Simulation summary

When RhO₅S (space group C2/c) is calculated with r²SCAN (remark: has imaginary modes; without LO-TO splitting), the highest optical phonon frequency at Γ is 1145 cm-1.

We ran r²SCAN on alpha-OsP4 (space group P21/c) (remark: without LO-TO splitting) and found that its highest optical phonon frequency at Γ is 532 cm-1.